Calculated properties

Task: estimate the LDA result for (Mg, O)-codoped rock-salt Al0.75Sc0.25N with 2.08% of the cations replaced by Mg and 2.08% of the anions by O (relaxed lattice parameters and positions (zero stress), one Al35Sc12MgN47O SQS, no configurational averaging) (remark: the same calculation in r2SCAN+rVV10 missed its lab check).
Answer: energy difference from the wurtzite phase, E − E_wurtzite 46.0 meV per formula unit

Task: estimate the LDA result for GaN (wurtzite), Sc content 8.33% of cation sites ((0001) thin film under +1% biaxial strain, one quasirandom Ga44Sc4N48 supercell) (remark: not checked against measurements).
Answer: k_t² 4.0 %

Task: estimate the ωB97M-V/SMD//B3LYP-D4 result for the second transition state in the aqueous oxidation of the Si-H bond of Si(SiH3)(OH)2-H (a cluster model of silicon) by HO2⁻ (3 further explicit waters, etchant at 1 mol/L, multistep oxidation; at this point: H-O forms, Si-H breaks, O-O breaks and H transfer).
Answer: Wiberg bond index of the Si–H bond to the leaving group 0.53, IAO-derived charge of the silicon center 1.34 e and intrinsic atomic orbital (IAO) charge of the departing hydrogen -0.21 e

Task: estimate the r2SCAN on r2SCAN+rVV10 geometries result for the adsorbed product of the step O-H* + O-ZrCl3* → (O)2ZrCl2* + HCl (earlier: ZrCl4 binds at O-H and loses Cl as HCl) on hydroxylated α-Al2O3(0001), with 15.3 bridging OH per nm² (coverage 0.73 per nm²) (remark: the product may have lower forms).
Answer: change in vacuum level on adsorption (after minus before) 1.40 eV

Q: What does PBEsol give for hexagonal wurtzite Al0.75Sc0.25N with compensating cation and N vacancies at sublattice site fractions of 2.08% and 2.08% respectively (relaxed lattice parameters and positions (zero stress), one Al35Sc12N47 SQS, no configurational averaging) (remark: the same calculation in r2SCAN+rVV10 missed its lab check)?
A: The ε∞ perpendicular to c is 5.26 and the electronic dielectric constant along [0001] is 5.61.

Task: estimate the r²SCAN result for Cl on O's site in amorphous In-Ga oxide (In:Ga = 1:1) (at an O site originally bonded to Ga at 1.83 Å, In at 2.11 Å, In at 2.16 Å, Fermi level at the conduction band minimum, against ½Cl2 and ½O2) (remark: a learned potential made the glass; not checked against measurements; one site in one model; in a larger cell the conduction band may take its electrons).
Answer: ΔEf (charge -1) 3.87 eV

Q: What does r2SCAN+rVV10 give for a shorted capacitor of wurtzite GaN (0001) between CoAl(110) electrodes (8 cation planes thick, CsCl-type CoAl strained to fit the film, abrupt single-domain model, planes counted from the interface that the polarization points away from) (remark: not checked against measurements)?
A: The Fermi-level density of states of cation layer 7 is 0.013 per eV per cation and the Fermi-level density of states of cation layer 8 is 0.057 per eV per cation.

Task: estimate the rev-vdW-DF2//r2SCAN+rVV10 result for the reaction BH3(g) → BH2* + H* (dissociative adsorption; BH2 goes to the Ge atom and H to the Si atom) at neighbouring atoms of two dimers in one row (bare Si and bare Ge) on clean silicon (001) surface with a 2×1 reconstruction (2.36 nm² slab cell) (remark: not checked against measurements).
Answer: E_ads of the unreacted molecule (negative = bound) -1.95 eV and E(product) − E(separated reactants) -1.18 eV

Q: What does transition-state theory on optB88-vdW//r2SCAN+rVV10 give for the reaction O-H* + HfCp(NMe2)3 → O-Hf(C5H5)(NMe2)2* + HNMe2 (HfCp(NMe2)3 = (cyclopentadienyl)tris(dimethylamido)hafnium) at a full inhibitor layer of ethanol (bound by EtOH + OH* → C2H5O* + H2O; 5.9 per nm²), less one molecule per cell, on OH-terminated amorphous HfO2 (6.7 OH nm⁻²) (1.19 nm² periodic slab, gas held at 10 Pa) (remark: not checked against measurements; one patch of a glass that a learned potential made; with estimated vibrations)?
A: The log10 of the net turnover frequency in s⁻¹ at 150 °C, neglecting competing reactions is -23.1, the log10 of the net turnover frequency in s⁻¹ at 250 °C, neglecting competing reactions is -20.1 and the log10 of the net turnover frequency in s⁻¹ at 350 °C, neglecting competing reactions is -18.1.

Q: What does r2SCAN + spin-orbit coupling + Boltzmann transport give for ZrNi2Si2 (space group I4/mmm) (remark: the same calculation in r2SCAN missed its lab check)?
A: The ρa(295 K), phonon-limited is 15.9 μΩ·cm, the electrical resistivity due to phonon scattering at 295 K, current along c is 8.65 μΩ·cm and the direction-averaged phonon-limited resistivity at 295 K is 12.4 μΩ·cm.

Task: estimate the r2SCAN ΔSCF on r2SCAN+rVV10 geometries result for an N atom (bonded to 2 C and Sn, and to Zn of the surface) of intact adsorbed Sn(NMe2)4 on bare a-InGaZnO4 (θ = 0.86 nm⁻²) (remark: its lab check passed, but had no case like this; one small patch, and a learned potential made the glass).
Answer: N 1s BE (vs. E_vac of the adsorbate-free surface, one-point calibration to experiment) 404.65 eV

Task: estimate the B3LYP-D4/C-PCM with no outer waters result for [Sn(C2H3O2)(OH)3(H2O)2]⁰(aq) (distorted octahedral, singlet, ligand bound by 1 carboxyl O; ligand, in any protonation state: acetate).
Answer: O–H distance for the bond involving the most positive hydrogen atom 0.974 angstrom, ZPVE 365.3 kJ/mol and Sn coordination number 6

Task: estimate the HSE06 on r2SCAN geometries result for a Zn atom (bonded to 4 O; 3.39 Å from the defect) at an O vacancy holding two H (charge +2; as one H on metal and a hydroxyl; the missing O was bonded to 2 In and 1 Ga; nearest metals In at 2.1 Å, In at 2.4 Å, Ga at 2.4 Å, Ga at 3.2 Å and Zn at 3.5 Å) in amorphous In-Ga-Zn-O (In:Ga:Zn = 3:1:2) (remark: such values missed their lab check; a learned potential made the glass; the sign means little, as η is near 1).
Answer: C_Q (e²qQ/h) of ⁶⁷Zn -27.9 MHz

Task: estimate the B2GP-PLYP-D3(BJ)//ωB97X-D3(BJ) result for the gas-phase dissociative ionization e⁻ + AsH(NMe2) → As(NMe2) + H⁺ + 2 e⁻ (remark: not checked against measurements; a ground state's spin is unsure).
Answer: 0 K thermochemical threshold energy 16.42 eV

Q: What does r2SCAN+rVV10 give for La/F co-substituted polar orthorhombic HfO2, La at 6.25% of the cation sublattice and F at 3.12% of the anion sublattice (zero stress, single Hf30La2O62F2 SQS, lowest-energy unconstrained switching path found, 32 f.u. reversed) (remark: not checked against measurements)?
A: The barrier height for polarization switching is 52.6 meV per formula unit.

Task: estimate the r2SCAN + T-matrix and Boltzmann transport result for hafnium substituting for boron in zinc blende boron arsenide (1E20 defects/cm3 of charge +1, Hf relaxes away from the ideal site, phonon scattering by carriers not included) (remark: this method missed its lab check on dopants that give free carriers).
Answer: LTC at room temperature with the defect modelled solely by its mass difference ΔM 121 W/m-K and lattice thermal conductivity at room temperature with defect scattering from force-constant changes only 113 W/m-K

Task: estimate the r²SCAN result for Pca2₁ ZrO2 with 3.12% Sr on cation sites, compensated by vacancies on 1.56% of O sites (film orientation (111), biaxial strain 0%, alloy model: one Zr31SrO63 SQS, domain state: single, tensor axes: 1 = long axis, 3 = P direction from the fluorite reference) (remark: not checked against measurements).
Answer: elastic stiffness C11 338 GPa, elastic stiffness C22 363 GPa, elastic stiffness C33 363 GPa, elastic stiffness C23 120 GPa, elastic stiffness C13 102 GPa and elastic stiffness C12 130 GPa

Task: estimate the rev-vdW-DF2 result for the reaction CH3C(O)NCH* + O* → CH3C(O)NC* + OH* on Ru(10-15).
Answer: dTS(C-H), breaking bond 1.85 angstrom, r(H···O) of the newly forming bond in the transition structure 1.03 angstrom, absolute value of the transition-state imaginary frequency, frozen slab 54 cm⁻¹, total net Bader charge of the adsorbed species in the TS geometry -1.33 e and ZPE difference between transition state and initial state -0.06 eV

Q: What does rev-vdW-DF2 give for the reaction SiHCl* → SiH* + Cl* on Mo(321) (remark: this method missed its lab check)?
A: The activation barrier relative to the adsorbed reactant is 0.07 eV.

Q: What does r²SCAN give for a Ga atom (bonded to 4 O; 2.76 Å from the defect) at an O vacancy (charge +2; the missing O was bonded to 3 In and 1 Ga; nearest metals In at 2.1 Å, In at 2.5 Å, In at 2.5 Å, Ga at 2.8 Å and Ga at 3.7 Å) in amorphous In-Ga-Zn-O (In:Ga:Zn = 3:2:1) (remark: not checked against measurements; a learned potential made the glass; without the cell's charged background, about 0.2 eV higher per unit of positive charge; with the core hole its sign may differ)?
A: The ΔEB(Ga 1s, initial state) with respect to the pristine-film Ga average is 0.06 eV and the Ga 1s binding energy shift in the initial-state approximation, relative to the same atom without the defect is 0.08 eV.

Q: What does r²SCAN give for MoSi2 (space group I4/mmm) (C11b structure, in uniaxial strain normal to (110), lateral lattice held) (remark: past the first instability in r2SCAN)?
A: The interatomic distance of the most elongated Mo-Si neighbor pair at 12% strain in tension is 2.842 angstrom, the interatomic distance of the most elongated Mo-Si neighbor pair at 15% strain in tension is 2.902 angstrom, the interatomic distance of the most elongated Mo-Si neighbor pair at 18% strain in tension is 2.964 angstrom, the interatomic distance of the most elongated Mo-Si neighbor pair at 21% strain in tension is 3.025 angstrom, the interatomic distance of the most elongated Mo-Si neighbor pair at 24% strain in tension is 3.087 angstrom and the interatomic distance of the most elongated Mo-Si neighbor pair at 27% strain in tension is 3.149 angstrom.

Q: What does B2GP-PLYP-D3(BJ)//ωB97X-D3(BJ) give for the gas-phase dissociative ionization e⁻ + BMe2(OiPr) → BMe(OiPr)⁺ + CH3 + 2 e⁻ (remark: not checked against measurements)?
A: The 0 K thermochemical threshold energy is 9.62 eV.

Task: estimate the r2SCAN+rVV10 result for an isolated Ni adatom on the clean, Ti-terminated TiN(111) surface (not reacted with the substrate) (remark: this method missed its lab check; the program warned about an electronic state; the slab's magnetism may be an artefact).
Answer: adatom binding energy Eb, free-atom reference (positive = bound) 4.50 eV

Q: What does r2SCAN+rVV10//rev-vdW-DF2 give for the reaction Sc(MeCp)2* + H* → Sc(MeCp)* + MeCpH* on Al/Sc-terminated Al3Sc(111) (MeCpH: 1-methylcyclopentadiene) (remark: the same calculation in rev-vdW-DF2 missed its lab check; the surface itself rearranges; only an estimate, as no saddle converged)?
A: The ΔE‡ from the separately adsorbed reactants is 1.59 eV.

Q: What does optB88-vdW on rev-vdW-DF2 geometries give for an ordered monolayer of the thiol C6HF5S (R-SH → RS* + H*, R = pentafluorophenyl, H* on a surface anion) on clean Cu2O(111) (packing density 3.23 molecules/nm², 2 per supercell) (remark: this kind of calculation missed its lab check; such changes were mostly too negative; a non-stoichiometric surface may be more stable; the molecules pull a cation off the surface, and may etch it)?
A: The vacuum level shift ΔE_vac on coating, excluding band bending is 0.10 eV.

Q: What does HSE06 give for lanthanum- and gadolinium-doped Pca2_1 ZrO2 with the two dopants on 6.25% and 6.25% of the cation sites respectively and 3.12% of the O sites vacant for charge compensation (fully relaxed, one Zr28La2Gd2O62 special quasirandom structure (SQS), single-domain, x_1 along the long axis and x_3 along P, with P referenced to fluorite) (remark: not checked against measurements; the polar phase is strongly distorted)?
A: The elastic stiffness C11 is 311 GPa, the elastic stiffness C22 is 379 GPa, the elastic stiffness C33 is 377 GPa, the elastic stiffness C23 is 132 GPa, the elastic stiffness C13 is 98 GPa and the elastic stiffness C12 is 129 GPa.

Q: What does PBE0-D3(BJ)//ωB97X-D3(BJ) give for the gas-phase dissociation SiCl3(OSiMe3) → SiCl2(OSiMe3) + Cl (remark: not checked against measurements)?
A: The D_0 is 4.71 eV.

Q: What does ωB97M-V/C-PCM//B3LYP-D4 give for the aqueous-phase breaking of the Ge-H bond of GeH3-H by the F⁻ ion (3 more waters included explicitly, 1 mol dm⁻³ etchant, proceeds directly with no adduct) (remark: this method missed its lab check; ωB97M-V's barriers for Ge and SiGe are far above those from measured etch rates)?
A: The Gibbs free energy of activation ΔG‡ at 25 °C for the greatest climb from the reactants or any previously reached minimum is 165.8 kJ/mol and the log10 of the reaction rate per bond in 1/s from the Eyring equation at 25 °C with 1 M etchant is -16.2.

Q: What does transition-state theory on HSE06-D3(BJ)//r2SCAN+rVV10 give for the etch step (*O)3SiF + SF4(g) → (*O)2SiF2 + *OSF3 (SF4 breaking the Si-O back bond) on α-cristobalite SiO2(101) at a single-silanol coverage of 4.9 groups/nm² (periodic slab with a lateral area of 1.63 nm²) (remark: r2SCAN+rVV10 missed its lab check on barriers)?
A: The base-10 logarithm of the reaction rate in s⁻¹ per unoccupied site, starting from the gaseous reactant at 1 Torr and 25 °C is -16.0, the base-10 logarithm of the reaction rate in s⁻¹ per unoccupied site, starting from the gaseous reactant at 1 Torr and 250 °C is -8.9, the base-10 logarithm of the reaction rate in s⁻¹ per unoccupied site, starting from the gaseous reactant at 1 Torr and 600 °C is -5.0, the log₁₀[k(25 °C)/s⁻¹] for reaction from the adsorbed complex is -12.7, the log₁₀[k(250 °C)/s⁻¹] for reaction from the adsorbed complex is -2.3 and the log₁₀[k(600 °C)/s⁻¹] for reaction from the adsorbed complex is 3.3.

Task: estimate the scalar-relativistic r2SCAN result for an isolated neutral He–As atom pair (sign convention: + for a positive As end, state: lowest found).
Answer: dipole at 0.7 Å internuclear separation -1.73 D, dipole at 0.8 Å internuclear separation -1.69 D, dipole at 0.9 Å internuclear separation -1.64 D, dipole at 1 Å internuclear separation -1.56 D, dipole at 1.1 Å internuclear separation -1.48 D and dipole at 1.2 Å internuclear separation -1.38 D

Task: estimate the r2SCAN+rVV10 result for a gain peak (mostly the Si-H stretch of SiH bonded to three Si) in the infrared difference spectrum (after less before, reacting groups only, field normal to the surface, 20 cm-1 line width) of the step Si2H6(g) → Si2H5* + H* (at the two atoms of one dimer (bare Si and bare Si)) on H/Si(001)-(2×1) (fully covered apart from the reacting sites) (lateral cell size 2.4 nm²) (remark: the product may have lower forms).
Answer: harmonic frequency 2154 cm⁻¹

Task: estimate the r²SCAN result for S on N's site next to interstitial F in wurtzite GaN (space group P63mc) (charge 0, atom: F with 3 Ga at 1.98 to 2.07 Å, 1 S at 2.34 Å and 5 N at 2.35 to 2.45 Å, part of the defect).
Answer: ground-state q_Bader(F) -0.84 e